amorphous hydrogenated silicon carbonitride (a-SiCN:H) containing 39 at.% hydrogen (Si36N22C28H54 model), reaction Si-H + HCl → Si-Cl + H2 of one molecule with one Si-H bond, for cleavage of one typical Si–H bond of length 1.5 Å, Si center bound to 1 H, 1 N and 2 C, departing H bound to 1 Si by r2SCAN on r2SCAN+rVV10 geometries (remark: barely checked against measurements; the glass is a bond-switching model; probably about 0.2 eV too low, to judge by coupled cluster on molecules) → relative TS energy ΔETS (w.r.t. the gas-phase reactant and guest-free glass) 1.22 eV, ETS − E(lowest state of the molecule beside the bond) 1.45 eV
monoclinic ZrO2 (#14), H interstitial next to an O interstitial, global-minimum configuration found for each charge state by DFT (r2SCAN) (remark: the pair may not be bound; not checked against measurements) → E(-1/-3) - E_VBM 3.80 eV, pressure coefficient of the (-1/-3) charge transition level with respect to the valence band edge 18 meV/GPa, pressure coefficient of EC − ε(-1/-3) -17 meV/GPa
initially clean Al(111) after adsorption of 10.9 I atoms per nm², removal of one surface atom as AlI(g), simulation cell with a 0.83 nm² cross-section parallel to the surface by r2SCAN+rVV10 (remark: not checked against measurements; a rebuilt layer, which a real surface needn't reach; an upper bound) → ΔE_removal at the most favorable site found, with any ligands drawn from the surface 1.71 eV
aqueous-phase reaction of the HF2⁻ anion with the cyclic silicon nitride cluster SiF2NH(SiH2NH)2 that breaks the Si–N bond of SiF2-NH, with 3 extra explicit water molecules and 1 M etchant, via an associative route other than the lowest route identified by ωB97M-V/SMD//B3LYP-D4 (remark: this method missed its lab check; ωB97M-V's Si-N barriers are far below those from measured etch rates) → ΔG‡ at 25 °C (maximum rise in G from the reactants or any prior minimum) 60.9 kJ mol⁻¹